Stillinger-Weber (force field) run on trigonal ordered CdS₀.₅Te₀.₅ [P3m1], biaxial ε∥ = +2%, (0001) plane finished: V/N = 30 Å3/atom